Calculated properties

formula; symmetry; system; theory; remark; result
Ni2ZrSnO6; R3; neutral Zr-on-Ni antisite (site 1 of 2), 40-atom cell; GGA-PBEsol; not the ground state; "net spin moment of the cell 12 μB; largest spin moment on one atom 1.426 μB"
AlCuCoTa; #216; Mn(Co) center, 1 in 8; PBEsol+SOC; doubtful: the moment doesn't fit the electron count, so bands are partly filled on this k-mesh; "net spin moment of the cell 1.395 μB; largest spin moment on one atom 0.445 μB; largest orbital moment on one atom, in size 0.038 μB"
manganese(II) sulfide; #36; Sb(S) center, 1 in 16; r2SCAN meta-GGA; doubtful; "net spin moment of the cell 0.261 μB; largest spin moment on one atom 4.129 μB"
MgTa2O6; P42/mnm; Co substituting for Mg, 1 in 4; PBEsol+SOC; -; "net spin moment of the cell 2.997 μB; largest spin moment on one atom 2.559 μB; largest orbital moment on one atom, in size 0.203 μB"